First-principles data

Formula, Method, Remark, Result
surface reaction NH3* + O* ⟶ NH2* + OH* on the Ru(10-11) slab, harmonic transition-state theory on optB88-vdW//rev-vdW-DF2, the same calculation in rev-vdW-DF2 missed its lab check on barriers, log10 of the forward rate constant in site⁻¹ s⁻¹ at 200 °C and unit coverages 3.0; log10 of the forward rate constant in site⁻¹ s⁻¹ at 300 °C and unit coverages 4.5; log10 of the forward rate constant in site⁻¹ s⁻¹ at 400 °C and unit coverages 5.6; log10 of the backward rate constant in site⁻¹ s⁻¹ at 300 °C and unit coverages 6.5
surface reaction RhCl3* + Zn* ⟶ RhCl2* + ZnCl* on the Rh(111) slab, harmonic transition-state theory on optB88-vdW//rev-vdW-DF2, the same calculation in rev-vdW-DF2 missed its lab check on barriers, log10 of the forward rate constant in site⁻¹ s⁻¹ at 200 °C and unit coverages 11.8; log10 of the forward rate constant in site⁻¹ s⁻¹ at 300 °C and unit coverages 11.9; log10 of the forward rate constant in site⁻¹ s⁻¹ at 400 °C and unit coverages 12.0; log10 of the backward rate constant in site⁻¹ s⁻¹ at 300 °C and unit coverages 10.9
surface reaction Mo(N(CH3)2)_ads → Mo_ads + N(CH3)2_ads on Mo(110), harmonic transition-state theory on optB88-vdW//rev-vdW-DF2, the same calculation in rev-vdW-DF2 missed its lab check on barriers, log10 k_fwd (s⁻¹) at 200 °C 7.9; log10 k_fwd (s⁻¹) at 300 °C 8.7; log10 k_fwd (s⁻¹) at 400 °C 9.3; log10 of the backward rate constant in site⁻¹ s⁻¹ at 300 °C and unit coverages 7.4
CH3C(O)2CHC(CH3)O* → CH3C(CH)O* + CH3C(O)O* on Ir(211), harmonic transition-state theory on rev-vdW-DF2, this method missed its lab check on barriers, log10 k_fwd (s⁻¹) at 200 °C 10.4; log10 k_fwd (s⁻¹) at 300 °C 10.9; log10 k_fwd (s⁻¹) at 400 °C 11.3; log10 of the backward rate constant in site⁻¹ s⁻¹ at 300 °C and unit coverages -6.2